Calculated properties

| Compound | Theory | Result |
|---|---|---|
| BaNbO3(111)/Tl2BeF4(100) interface | r2SCAN+rVV10 | shortest interfacial contact distance 2.08 Å; dipole-induced potential shift at the interface 0.688 eV |
| fcc Co(100)/AlGaAs2(001) [zincblende (100)] interface | r2SCAN+rVV10 | shortest interfacial contact distance 2.36 Å; dipole-induced potential shift at the interface -0.231 eV |
| Ag(100)/BaMg2Sb2(10-11) interface, fit 3 | r2SCAN+rVV10 | shortest interfacial contact distance 2.68 Å; dipole-induced potential shift at the interface 1.21 eV |
| hexagonal YSi2(10-10)/t-ZrO2(100) interface, fit 3 | r2SCAN+rVV10 | shortest interfacial contact distance 1.69 Å; dipole-induced potential shift at the interface 2.06 eV |
| ZrC(100)/InP(110) interface | r2SCAN+rVV10 | shortest interfacial contact distance 1.85 Å; dipole-induced potential shift at the interface -0.00421 eV |
| Au(111)/SiSe2(110) interface, fit 4 | r2SCAN+rVV10 | shortest interfacial contact distance 2.77 Å; dipole-induced potential shift at the interface 0.906 eV |
| RuAl(111)/Rb2PbCl6(111) interface | r2SCAN+rVV10 | shortest interfacial contact distance 2.52 Å; dipole-induced potential shift at the interface -0.804 eV |
| PtS2(0001)/Si(111) interface | r2SCAN+rVV10 | shortest interfacial contact distance 2.25 Å |